Computed values

Within r2SCAN, BaSrHgSn [P4/mmm, #123] ((2,2) superlattice) is found to have an average volume per atom of 35.0 Å³ per atom.

SrInBi2 [P4/mmm] was studied in mTASK, where its calculated energy gap equals 0.00 eV.

Heusler FeCo2Si was studied in PBEsol+DMFT, where its largest long-lived d-shell local moment in the paramagnetic state equals 2.480 μB and its maximum instantaneous local moment of a d shell equals 2.694 μB.

YScTi4Co2 [Pm, #6] ((1,1) superlattice) was studied in MACE-MPA-0 (machine-learned potential), where its Θ_D (elastic) equals 305.3 K.

LaRuAl3 [Pm-3m] was studied in AM05, where its near-Fermi-level density of states (DOS, window half-width ≈ 0.4 eV) equals 0.314 states/eV per atom.

Within PBEsol, TaNi3AlGa [Pmmm, #47] ((1,1) superlattice) is found to have a formation enthalpy of -0.45 eV/atom.

Rh2Cu3Ni3 [Pmmm] (1 + 1 superlattice) was studied in MS0, where its near-Fermi-level density of states (DOS, window half-width ≈ 0.4 eV) equals 0.975 states/eV per atom, its DOS spin polarization near E_F equals -25.27 % and its largest local magnetic moment (spin contribution) equals 0.779 μB.

Ni2Al3 [I4/mmm, #139] was studied in r2SCAN, where its formation enthalpy equals -0.53 eV/atom. In experiments on Ni2Al3 (P-3m1), the formation enthalpy is -67.5 kcal/mol (298 K).